Within HSE06-D3(BJ) on r2SCAN+rVV10 geometries, a bilayer of MoSiGeN4 (N-Ge-N-Mo-N-Si-N from the bottom) on MoSiGeN4 (N-Si-N-Mo-N-Ge-N from the bottom) in AbBcBbA AcCbCcA stacking (bottom-up stacking notation, uppercase anions) (remark: not checked against measurements; sensitive to the layer spacing, which this method didn't relax) is found to have a total energy minus that of the AbBcBbA BaAcAaB stacking of 116.02 meV per unit cell.
Within r2SCAN+rVV10, a bilayer of WSiGeN4 (N-Ge-N-W-N-Si-N from the bottom) on WSiGeN4 (N-Si-N-W-N-Ge-N from the bottom) with its upper layer shifted 7/12 of the cell's long diagonal from AbBcBbA AcCbCcA stacking (sites lettered from the bottom, anions in capitals, AbBcBbA BaAcAaB is at 1/3) (remark: not checked against measurements) is found to have a total energy minus that of the AbBcBbA BaAcAaB stacking of 40.43 meV per unit cell and a vertical distance between the nearest atomic planes of adjacent layers of 2.959 Å.
Within r2SCAN+rVV10, an antiparallel bilayer of WGe2N4 with its upper layer shifted 1/6 of the cell's long diagonal from AbBcBbA AcCbCcA stacking (sites lettered from the bottom, anions in capitals, AbBcBbA BaAcAaB is at 1/3) (remark: not checked against measurements) is found to have a total energy minus that of the AbBcBbA BaAcAaB stacking of 68.24 meV per unit cell and a vertical distance between the nearest atomic planes of adjacent layers of 3.116 Å.
a bilayer of MoSiGeN4 (N-Ge-N-Mo-N-Si-N from the bottom) on MoSi2N4 with its upper layer shifted 7/12 of the cell's long diagonal from AbBcBbA AcCbCcA stacking (sites lettered from the bottom, anions in capitals, strained to a common lattice, AbBcBbA BaAcAaB is at 1/3) was studied in r2SCAN+rVV10 (remark: not checked against measurements), where its total energy minus that of the AbBcBbA BaAcAaB stacking equals 39.89 meV per unit cell, its vertical distance between the nearest atomic planes of adjacent layers equals 3.045 Å and its electrostatic potential step Δφ across the slab (vacuum above minus below) equals 565.6 mV.